formula & space group & system & method & result \\
\hline
tetragonal perovskite TiSnO3 & P4mm & - & DFT-r2SCAN & magnetic moment 0.00 μB/atom \\
Ti8C4O3 & C2/m & (20-1) surface & RPBE & adsorption energy of N by RPBE -2.70 eV \\
Fe5Ni3 & P4/mmm & (112)-oriented surface & DFT-r2SCAN & surface energy 2.35 J/m2 \\
Ba4LaO4N & I4 & (130)-oriented surface & DFT-r2SCAN & surface energy 0.43 J/m2 \\
RbPt10Ge4 & P4/mmm & (001)-oriented surface & DFT-r2SCAN & work function 2.12 eV \\
ordered ZnSn0.5Si0.5P2 & I-4 & - & the study of doping limits (r2SCAN+rVV10, against HSE06's band edges) & n-type doping limit below the conduction-band bottom 0.36 eV; p-type doping limit above the valence-band top 0.05 eV; higher doping limit 0.36 eV \\
Li2BaSnS4 & I-42m & - & r2SCAN+rVV10 & magnetic moment 0.00 μB/atom \\
Al2Ge2O7 & C2/c & - & DFT-PBEsol & bulk modulus 109 GPa \\